Calculated properties

Crystal	Space group	Case	Method	Remark	N↑ − N↓ summed over all Al atoms [electrons]	N↑ − N↓ summed over all O atoms [electrons]
alpha-Al2O3	R-3c	Al(i) defect, charge state -2, total spin 1/2, approximate point group C3	PBEsol on HSE06 geometries	the state is in doubt	0.65	0.35